We ran PBE on a (11-20)-oriented ScIn2GaO6 surface [P-6m2] (3.4 Å film) and found that its average nearest-neighbor distance is 1.970 Å, its extent of the slab's atomic coordinates along the surface normal is 2.106 Å and its shortest interatomic contact is 1.829 Å. We ran PBEsol on a (001)-oriented rock salt zinc oxide surface (6.4 Å film) and found that its average nearest-neighbor distance is 2.120 Å, its extent of the slab's atomic coordinates along the surface normal is 4.297 Å and its shortest interatomic contact is 2.102 Å. When the (001) surface plane of HfGe2 (hafnium digermanide) [Cmcm] (5.6 Å film) is calculated with PBEsol, the average nearest-neighbor distance is 2.643 Å, the extent of the slab's atomic coordinates along the surface normal is 3.946 Å and the shortest interatomic contact is 2.525 Å. We ran PBE on a (110) film of CoFe (about 12 Å thick, with Mn for the outermost Fe) and found that its average nearest-neighbor distance is 2.420 Å, its thickness between the outermost atoms is 10.22 Å and its nearest-neighbor distance between a substituted site and the rest of the film is 2.472 Å. We ran PBEsol on a (11-20)-oriented GaInPSb surface [R3m] (4.2 Å film) and found that its average nearest-neighbor distance is 2.431 Å, its extent of the slab's atomic coordinates along the surface normal is 2.883 Å and its shortest interatomic contact is 2.318 Å. We ran PBEsol on a (110)-oriented Zr2PtZn surface [P4mm] (9.5 Å film) and found that its average nearest-neighbor distance is 2.719 Å, its extent of the slab's atomic coordinates along the surface normal is 7.440 Å and its shortest interatomic contact is 2.647 Å. When a (100)-oriented TiGaSb surface [Fdd2] (6.6 Å film) is calculated with PBEsol, the average nearest-neighbor distance is 2.667 Å, the extent of the slab's atomic coordinates along the surface normal is 5.611 Å and the shortest interatomic contact is 2.601 Å. When the (111) surface plane of cuprite (cuprous oxide) (9.8 Å film) is calculated with PBEsol, the average nearest-neighbor distance is 1.829 Å, the extent of the slab's atomic coordinates along the surface normal is 8.641 Å and the shortest interatomic contact is 1.807 Å. We ran PBEsol on the (110) surface of VMn2Si [Fm-3m] (4.0 Å film) (remark: doubtful) and found that its average nearest-neighbor distance is 2.359 Å, its extent of the slab's atomic coordinates along the surface normal is 2.245 Å and its shortest interatomic contact is 2.347 Å. We ran PBEsol on a (100)-oriented Ru2NiAl3 surface [Cmmm] (6.2 Å film) and found that its average nearest-neighbor distance is 2.519 Å, its extent of the slab's atomic coordinates along the surface normal is 4.172 Å and its shortest interatomic contact is 2.442 Å. When a (11-20)-oriented CsCd4As3 surface [R-3m] (4.5 Å film) is calculated with r²SCAN, the average nearest-neighbor distance is 2.731 Å, the extent of the slab's atomic coordinates along the surface normal is 3.839 Å and the shortest interatomic contact is 2.543 Å. We ran LDA on a (010)-oriented SnHfS3 surface [Pnma] (7.4 Å film) and found that its average nearest-neighbor distance is 2.404 Å, its extent of the slab's atomic coordinates along the surface normal is 6.820 Å and its shortest interatomic contact is 2.341 Å. We ran r²SCAN on a (110)-oriented slab of AlAs (aluminum arsenide) (about 14 Å thick, with P for the outermost As) and found that its average nearest-neighbor distance is 2.407 Å, its thickness between the outermost atoms is 12.19 Å and its nearest-neighbor distance between a substituted site and the rest of the film is 2.347 Å. We ran PBEsol on a (110)-oriented body-centered cubic gold surface (4.6 Å film) and found that its average nearest-neighbor distance is 2.803 Å, its extent of the slab's atomic coordinates along the surface normal is 2.286 Å and its shortest interatomic contact is 2.803 Å. We ran PBEsol on a (100)-oriented Ca4P2O surface [I4/mmm] (6.7 Å film) and found that its average nearest-neighbor distance is 2.501 Å, its extent of the slab's atomic coordinates along the surface normal is 4.908 Å and its shortest interatomic contact is 2.229 Å. We ran r²SCAN on the (001) surface of MgO [Fm-3m] (10.5 Å film) and found that its average nearest-neighbor distance is 2.090 Å, its extent of the slab's atomic coordinates along the surface normal is 8.434 Å and its shortest interatomic contact is 2.079 Å.